| Crystal | Space group | Case | Functional | Remark | Electron-phonon resistivity at 300 K [micro-ohm cm] | experiment |
|---|---|---|---|---|---|---|
| RhIrCu4 | P4/mmm | - | DFT-r2SCAN | - | 13.6 | - |
| Cu3Ag | #139 | - | DFT-r2SCAN | - | 2.1 | - |
| TiCoAl | I4mm | -0.5% uniaxial strain along [001] | DFT-PBEsol | - | 39.9 | - |
| Zr3N | #167 | - | DFT-r2SCAN | - | 67.3 | - |
| ordered In0.5Ga0.5Te | #123 | pressurized to 6 GPa | DFT-PBEsol | - | 14.6 | - |
| MoNiAl2 | #225 | (001) plane strained biaxially by +3%, remaining dimensions unchanged | DFT-PBEsol | - | 48.9 | - |
| Zr2CAs | R3m | on the lattice of Ti2CAs | DFT-r2SCAN | - | 28.0 | - |
| Nb3WCN2 | #44 | - | DFT-PBEsol | - | 29.9 | - |
| ScCu5 | #191 | - | DFT-r2SCAN | - | 12.7 | - |
| Mo4InC2As | #187 | - | DFT-r2SCAN | doubtful | 72.1 | - |
| Y3LiCu2 | P4/mmm | on the lattice of Y3PdCu2 | DFT-PBEsol | - | 26.1 | - |
| TaPt3 | #221 | with the lattice vectors of TaRu3 | DFT-PBEsol | - | 39.5 | - |
| Ti3C2Al | #194 | - | DFT-r2SCAN | - | 16.9 | resistivity 39 μΩ cm (polycrystal, 95.3% dense, pressureless sintered) |
| LaAu2AgGa2 | P-3m1 | - | DFT-r2SCAN | - | 36.6 | - |
| Lu2PtAl3 | #166 | - | DFT-r2SCAN | - | 20.8 | - |
| Ti3BC3 | P4/mmm | - | DFT-r2SCAN | - | 30.9 | - |
| BaRuCoAs2 | #119 | - | DFT-r2SCAN | - | 37.6 | - |
| LuHfZr2 | Cmmm | on the lattice of ScHfZr2 | DFT-PBEsol | - | 39.3 | - |
| VAlC2 | P3m1 | - | DFT-PBEsol | - | 47.0 | - |
| Ta2VN3 | #46 | - | DFT-r2SCAN | - | 15.1 | - |
| Y2CuGa | #225 | - | DFT-r2SCAN | doubtful: two programs disagree under PBEsol | 64.0 | - |
| BaPdAgCd | R3m | - | DFT-r2SCAN | - | 18.2 | - |
| IrPtSi2 | #26 | - | DFT-r2SCAN | - | 22.9 | - |
| Mo4CuPt3 | Amm2 | - | DFT-PBEsol | - | 30.2 | - |